DFT results

At the SOGGA level, Ni$_{6}$In$_{2}$N [Fm$\bar{3}$m] shows an energy of formation of -0.2 eV per atom.

According to DSH, VNO2F6 [Cmmm] has a calculated band gap of 8.2 eV.

At the DFT-r2SCAN level, ScRhAu$_{2}$ [P4/mmm] (-3% uniaxial strain along [110]) (remark: without LO-TO splitting) shows a top optical phonon of 224 cm⁻¹.

According to DFT-r2SCAN, Nb2O5 [Fdd2] (remark: doubtful: it relaxed to a cell whose proportions differ from the given one's by over 8%) has a calculated band gap of 4.3 eV. In experiments on Nb2O5 (U3O8 type), the band gap is 3.3 eV.